DFT results

According to DFT-HSE06, the neutral S self-interstitial (S(i)) in GeBi4S7 (space group No. 8) (36 atoms per supercell, pure elements as reference) (remark: doubtful: it includes the strain energy of another functional's geometry) has a defect formation energy of 1.04 eV. At the optB88-vdW level, neutral antisite Pd on the Sn sublattice (PdSn) in Pd5SnGe (space group No. 123) (28 atoms per supercell, pure elements as reference) (remark: doubtful: it includes the strain energy of another functional's geometry) shows a defect formation energy of 1.10 eV. According to OFR2, a neutral Ga vacancy (VGa) (next to 7 Ga, 6 Ni and 1 Sc) in ScNi5Ga7 (space group No. 5) (26 atoms per supercell, pure elements as reference) (remark: doubtful: it includes the strain energy of another functional's geometry) has a defect formation energy of 1.05 eV. According to DFT (LDA), a neutral Ga vacancy (VGa) (site 1 of 6) in Ga6N4PAs (space group No. 156) (36 atoms per supercell, pure elements as reference) (remark: doubtful: it includes the strain energy of another functional's geometry) has a defect formation energy of 4.94 eV. At the DFT-HSE06 level, a neutral Pt-on-Ni antisite (next to 1 Ge and 5 Si) in PtNi5GeSi5 (space group Pm) (24-atom cell, from the pure elements) (remark: doubtful: it includes the strain energy of another functional's geometry) shows a defect formation energy of -0.44 eV. At the DFT-PBEsol level, a neutral N interstitial in Sc4AuSeS2 (space group P2/m) (32-atom cell, from the pure elements) shows a defect formation energy of -0.28 eV. At the r²SCAN+D3(BJ) level, a neutral As-on-Al antisite (site 3 of 3) in InGa3Al3As7 (space group R3m) (42-atom cell, from the pure elements) (remark: doubtful: it includes the strain energy of another functional's geometry) shows a defect formation energy of 2.61 eV. According to PET-OMat-S (machine-learned potential), neutral antisite Fe on the Cr sublattice (FeCr) in Cr2FeGaN (space group No. 123) (30 atoms per supercell, pure elements as reference) has a defect formation energy of 0.14 eV. At the DFT-r2SCAN level, neutral antisite Mo on the Te sublattice (MoTe) (3-fold site) in MoSn3S4Te4 (space group No. 8) (24 atoms per supercell, pure elements as reference) shows a defect formation energy of 1.72 eV. According to PET-MAD-S 1.6 (machine-learned potential), a neutral Pb vacancy (site 2 of 3) in MgPb3S3Se (space group P1) (32-atom cell, from the pure elements) has a defect formation energy of 2.01 eV. At the DFT (LDA) level, neutral antisite Ir on the Pt sublattice (IrPt) (site 2 of 3) in IrPt3Ge4 (space group No. 6) (32 atoms per supercell, pure elements as reference) (remark: doubtful: it includes the strain energy of another functional's geometry) shows a defect formation energy of 0.28 eV. At the r²SCAN+rVV10 level, a neutral Fe-on-Ni antisite in FePtNi2 (space group P4/mmm) (32-atom cell, from the pure elements) (remark: doubtful: it includes the strain energy of another functional's geometry) shows a defect formation energy of 0.04 eV. At the DFT (LDA) level, the neutral O interstitial (O(i)) in GaAl3N3P (space group No. 8) (32 atoms per supercell, pure elements as reference) (remark: doubtful: it includes the strain energy of another functional's geometry) shows a defect formation energy of -1.70 eV. At the DFT-r2SCAN level, a neutral S vacancy (site 1 of 3) in Mg2Zn3S5 (space group I-4m2) (50-atom cell, from the pure elements) shows a defect formation energy of 4.34 eV. At the DFT-r2SCAN level, neutral antisite Cu on the S sublattice (CuS) in Cs2Cu2SSe (space group No. 38) (36 atoms per supercell, pure elements as reference) shows a defect formation energy of 4.96 eV. According to MS-PBEl, a neutral Pd vacancy (VPd) in Hf4PdCu (space group No. 123) (54 atoms per supercell, pure elements as reference) (remark: doubtful: it includes the strain energy of another functional's geometry) has a defect formation energy of 2.36 eV. At the DFT-r2SCAN level, a neutral O vacancy (3-fold site) in ScAgCr2O8 (space group I-4m2) (36-atom cell, from the pure elements) (remark: doubtful) shows a defect formation energy of 2.43 eV. At the DFT-PBEsol level, neutral antisite In on the Rh sublattice (InRh) in RhIn4 (space group No. 10) (30-site supercell, μ_In at the In-rich limit) shows a defect formation energy of 0.86 eV. At the PET-OMAD-S (machine-learned potential) level, a neutral Si vacancy (VSi) (3-fold site) in Y2Au2Si3 (space group No. 11) (28 atoms per supercell, pure elements as reference) shows a defect formation energy of 1.05 eV. According to DFT-HSE06, a neutral N interstitial in Sc2SnN (space group P63/mmc) (32-atom cell, from the pure elements) (remark: doubtful: it includes the strain energy of another functional's geometry) has a defect formation energy of 0.20 eV. According to r²SCAN+rVV10, a neutral As vacancy (VAs) (4-fold site) in CsMg2Cd2As3 (space group No. 47) (32 atoms per supercell, pure elements as reference) (remark: doubtful: it includes the strain energy of another functional's geometry) has a defect formation energy of 2.58 eV. At the PET-OMat-S (machine-learned potential) level, neutral antisite Cu on the Mg sublattice (CuMg) in Mg3Y3AgCuZn (space group No. 174) (27 atoms per supercell, pure elements as reference) shows a defect formation energy of 0.31 eV. At the DFT-PBEsol level, the neutral H interstitial (H(i)) in SrAgO2 (space group No. 123) (32 atoms per supercell, pure elements as reference) (remark: doubtful) shows a defect formation energy of -0.77 eV. At the DFT-PBEsol level, a neutral Ni vacancy (VNi) (next to 8 Co and 4 Ni) in Co4Ni3Ag (space group No. 10) (32 atoms per supercell, pure elements as reference) shows a defect formation energy of 2.12 eV.